Computed values

tungsten selenide (WSe$_2$) [Pmn2$_1$], at a pressure of 8 GPa by PET-OMAD-S (machine-learned potential) (remark: doubtful: it includes the strain energy of another functional's geometry) -> enthalpy with the P$\bar{6}$m2 phase taken as zero 45.14 meV/atom
Co-Ni compound Co$_3$Ni [Pm$\bar{3}$m], at a pressure of 8 GPa by LDA (remark: doubtful: it includes the strain energy of another functional's geometry) -> enthalpy with the P$\bar{6}$m2 phase taken as zero 13.09 meV/atom